DFT results

| Compound | Space group | Case | Method | Remark | Result |
|---|---|---|---|---|---|
| VRu₃Ge₂ | P4/mmm, tetragonal | - | GGA-PBEsol | - | electronic DOS in a window of about ±0.2 eV centered on the Fermi energy 0.537 states/eV per atom; spin polarisation near the Fermi level 23.80 %; Hill-averaged shear modulus GH 105.3 GPa; Young's modulus (Voigt–Reuss–Hill average) 276.2 GPa; second-order elastic constant C11 378.1 GPa; second-order elastic constant C12 173.7 GPa |
| TlCrVI₆ | P312, trigonal | - | MACE-MPA-0 (machine-learned potential) | - | second-order elastic constant C44 6.78 GPa; Poisson's ratio (Hill) 0.282; polycrystalline longitudinal sound velocity 2.164 km s⁻¹; transverse elastic wave velocity in the polycrystal 1.192 km s⁻¹; Debye temperature derived from elastic moduli 115.7 K |
| GaGe₂Sb | I4̄2d, tetragonal | (1 1 0)-oriented surface, d_slab = 8.4 Å | GGA-PBEsol | - | electronic DOS in a window of about ±0.2 eV centered on the Fermi energy 0.182 states/eV per atom |
| Cu3Au-type NbIr₃ | - | Mg_Ir, doped with 8.33% magnesium | HSE | - | electronic DOS in a window of about ±0.4 eV centered on the Fermi energy 0.337 states/eV per atom |
| SrPtGa | P63/mmc | Hg substituting for Ga, 1 in 8 | r²SCAN-L | - | electronic DOS in a window of about ±0.4 eV centered on the Fermi energy 0.553 states/eV per atom |
| Sc₃VRu₄ | P4/mmm, tetragonal | (1 1 0)-oriented surface, d_slab = 10.9 Å | r²SCAN | - | work function Φ 4.05 eV |
| Cd₃SnS₄ | P4/mmm, tetragonal | Sb_S (next to 5 Cd and 1 Sn), 1-in-16 replacement | r²SCAN | - | electronic DOS in a window of about ±0.4 eV centered on the Fermi energy 0.122 states/eV per atom |
| Y₆C₂N | C2/m, monoclinic | (0 1 0)-oriented surface, d_slab = 3.5 Å | DFT-LDA | doubtful | work function Φ 1.79 eV |
| CaZn₂AlSn | F222, orthorhombic | - | DFT-LDA | - | average volume per atom 19.7 A^3/atom |
| NiAgCu₄Al₂ | R3m, rhombohedral | - | EAM (force field) | without LO-TO splitting | highest phonon wavenumber at q = 0 (without LO–TO splitting) 273 1/cm |
| 1T-PtS2 | P-3m1 | Ta substituting for Pt, 1 in 9 | r²SCAN-L | doubtful: it includes the strain energy of another functional's geometry | ΔE_sub -1.31 eV |
| LiCaSb | Pnma, orthorhombic | (0 0 1)-oriented surface, d_slab = 12.3 Å | WC | - | electron affinity (EA) 1.27 eV |
| L10 AuCu | P4/mmm | Hg substituting for Au, 1 in 16 | WC | doubtful: it relaxed to a cell whose proportions differ from the given one's by over 8% | electronic DOS in a window of about ±0.4 eV centered on the Fermi energy 0.282 states/eV per atom |
| B2 ScPd | - | Cd_Pd, 1-in-16 replacement | rMS-RPBEl | - | electronic DOS in a window of about ±0.4 eV centered on the Fermi energy 0.643 states/eV per atom |
| tolovkite (IrSbS) | - | (0 0 1)-oriented surface, d_slab = 12.1 Å | r²SCAN+rVV10 | - | surface formation energy 1.52 J/m² |
| Ru3Sn7 | Im-3m | Sb substituting for Sn (4-fold site), 1 in 28 | r²SCAN+D3(BJ)-ATM | - | ΔE_sub -0.22 eV |
| NaAlSe2 | I4/mcm | (100) surface, 3.8 Å film | GW (G0W0 from r²SCAN) | - | calculated bandgap energy 5.44 eV |
| Ta4CoSi | P4/mcc | - | GGA-PBEsol | - | formation enthalpy -0.44 eV per atom |
| Zn₃V₂O₈ | Cmce, orthorhombic | Ca_V, 1-in-4 replacement | r²SCAN | - | a-axis length 6.015 Å; lattice parameter b 12.04 Å; lattice constant c 8.449 Å; average nearest-neighbor distance at the 4-coordinate dopant site 2.257 Å; volume change per atom 6.243 % |
| YCu₄Zn₂ | I4/mmm, tetragonal | (1 0 0)-oriented surface, d_slab = 12.7 Å | r²SCAN | - | electronic DOS in a window of about ±0.2 eV centered on the Fermi energy 0.375 states/eV per atom |
| NbV2Ga2 | C2/m | neutral Nb vacancy, 30-atom cell, from the pure elements | rev-vdW-DF2 | doubtful: it includes the strain energy of another functional's geometry | ΔEf 2.15 eV |
| SrRuAlO₆ | P312, trigonal | - | mBEEF | - | largest on-site spin moment 0.681 μB |
| α-BaZrP2O8 | C2/m | Cl substituting for O (site 2 of 3), 1 in 32 | GGA-PBEsol | - | calculated largest gap near EF 4.262 eV; calculated ε(lowest unoccupied) − ε(highest occupied) 0.000 eV |
| LaYMg₄Cd₂ | P4/mmm, tetragonal | - | GGA-PBEsol | - | electronic DOS in a window of about ±0.4 eV centered on the Fermi energy 0.439 states/eV per atom; Hill-averaged shear modulus GH 28.00 GPa; Young's modulus (Voigt–Reuss–Hill average) 70.05 GPa; second-order elastic constant C11 90.26 GPa; second-order elastic constant C12 17.31 GPa; second-order elastic constant C13 33.84 GPa |